First-principles data

1. CuAsS2 (#148): r2SCAN shifted to the HSE06 gap n_∞ 2.78, electronic dielectric constant 7.71, refractive index at a wavelength of 589 nm 3.14, Δn (long-wavelength limit) 0.420, birefringence at a wavelength of 589 nm 0.627, direct optical absorption onset E_onset at 1 μm⁻¹ 2.03 eV
2. Na2CuPuCl8 (P-1): r2SCAN+rVV10 E_form -1.77 eV atom⁻¹
3. Sc2Ni2In (#65): r2SCAN meta-GGA CIE L* 76, a* value 1, yellowness (b*) -1, C* (CIELAB color) 2
4. Cu2InRuO6 (#2): r2SCAN meta-GGA energy above the convex hull 76 meV per atom, crystal binding energy relative to isolated atoms 4.42 eV atom⁻¹, mass per unit volume 6.52 g/cm^3
5. β-CuI (#164): r2SCAN shifted to the HSE06 gap with spin–orbit coupling calculated absorption onset energy minus bandgap 0.23 eV, direct optical absorption onset E_onset at 10 μm⁻¹ 3.91 eV, α at 589 nm (direct transitions only) 0.00 per μm, photovoltaic efficiency limit of a 0.5 μm film from direct optical transitions 5.8 %
6. YSb2 (C2/m): r2SCAN+rVV10 CIE L* 72, a* value 4, yellowness (b*) -1, C* (CIELAB color) 4
7. Tb3Ni13B2 (#191): r2SCAN meta-GGA imaginary part of the dielectric constant due to interband transitions at 3 eV 12, imaginary part of the dielectric constant due to interband transitions at 5 eV 6.8
8. BaZnS2 (#62): r2SCAN+rVV10 shifted to the HSE06 gap direct optical absorption onset E_onset at 1 μm⁻¹ 3.29 eV, calculated absorption onset energy minus bandgap 0.50 eV, direct optical absorption onset E_onset at 10 μm⁻¹ 4.01 eV, α at 589 nm (direct transitions only) 0.00 per μm, photovoltaic efficiency limit of a 0.5 μm film from direct optical transitions 2.0 %